Calculated properties

| formula | space group | system | theory | remark | E_vac − E_VBM [eV] |
|---|---|---|---|---|---|
| GaSc5N6 | C2/m, #12 | (010) surface plane, 9.4 Å slab | DFT-HSE06 | - | 4.04 |
| MgPbBr4 | P2/m | sheet, 1 layer | rVV10 | - | 6.77 |
| Mo2NbSe6 | - | Nb_Mo⁰ defect (site 2 of 2) in a sheet, cell size N_atoms = 27 | HSE06+SOC | doubtful | 5.74 |
| SrGeV2O8 | C2/m, #12 | (110) surface plane, 9.2 Å slab | SCAN | - | 8.50 |
| PtVSe4 | - | P_Se defect (site 3 of 4) in a sheet, 6.25% P doping | DFT (LDA) | doubtful | 5.06 |
| La2GeI2 | R-3m, #166 | 2D sheet, 2-layer | rev-vdW-DF2 | - | 5.01 |
| Cu2TeCl6 | R-3, #148 | 2D sheet, 1 monolayer | r²SCAN+D3(BJ) | - | 6.04 |
| BiSbSe3 | Pmn21, #31 | 2D sheet, 1 monolayer | r²SCAN+D3(BJ) | doubtful | 5.42 |
| CdPb2Se3 | P-3m1, #164 | (10-10) surface plane, 14.6 Å slab | DFT (LDA) | - | 5.03 |
| Fr4OCl2 | I4/mmm, #139 | (100) surface plane, 11.6 Å slab | N12 | - | 1.85 |
| BiNa2Fr | Pmmn, #59 | (010) surface plane, 7.6 Å slab | DFT-r2SCAN | - | 2.75 |
| TiMnO4 | P2/c | (001) surface, 4.9 Å film | r²SCAN+rVV10 | not the ground state | 6.99 |
| Mo2S2SeTe | C2/m, #12 | 2D sheet, 1 monolayer | r²SCAN+D3(BJ) | doubtful | 5.24 |
| TiBa2Se4 | I4/mmm, #139 | (100) surface plane, 4.9 Å slab | DFT-HSE06 | - | 4.93 |
| ScNa2O6I | R-3, #148 | (11-20) surface plane, 5.5 Å slab | HISS | - | 7.16 |
| Mo2WS3Te3 | Cm, #8 | 2D sheet, 1 monolayer | optPBE-vdW | doubtful | 6.03 |
| InNaSi2O6 pyroxene | - | (001) surface plane, 5.1 Å slab | DFT-HSE06 | - | 6.94 |
| InAlSe2 | P-1 | (100) surface, 14.8 Å film | DFT-r2SCAN | - | 4.99 |
| InGa3Al2As6 | C2 | (100) surface, 18.2 Å film | DFT-r2SCAN | - | 5.31 |
| RhLiRb2Br6 | P-3m1, #164 | (11-20) surface plane, 10.9 Å slab | DFT-PBEsol | - | 5.59 |
| BiCaLi | Pnma, #62 | (100) surface plane, 11.5 Å slab | r²SCAN+D3(BJ)-ATM | - | 3.50 |
| Mg5SSe4 | Immm | (010) surface, 8.1 Å film | rVV10 | - | 5.33 |
| MgAcReO6 | P312 | (11-20) surface, 7.9 Å film | DFT-PBEsol | - | 6.38 |
| PbTe2 | Pa-3, #205 | (001) surface plane, 11.4 Å slab | WC | - | 4.12 |